Simulation summary

Q: What does r²SCAN+D3(BJ) give for Zr3S3Se2Te (space group P3m1) (+1.6% equibiaxial strain in (0001), other strain components zero)?
A: The density of states within about 0.2 eV of the Fermi level is 0.201 states/eV per atom, the energy relative to the unstrained cell is 4.804 meV/atom and the mean in-plane stress, positive in tension is 2.068 GPa.

Task: estimate the LDA result for Co7Pt (space group Fm-3m) (+3% biaxial strain in the (001) plane).
Answer: density of states within about 0.2 eV of the Fermi level 1.247 states/eV per atom, spin polarisation near the Fermi level -68.22 % and largest spin moment on one atom 1.738 μB